DFT results

optB88-vdW predicts that AlGaSSe2 (#78) has a theoretical band gap of 2.07 eV.
LDA gives Au3Cd (I4/mmm) a theoretical band gap of 0.00 eV.
LDA gives Mg4Hf4Cu3AgZn4 (#215) a theoretical band gap of 0.00 eV.
MS2 predicts that CdPbSSe (R3m) has a theoretical band gap of 0.75 eV.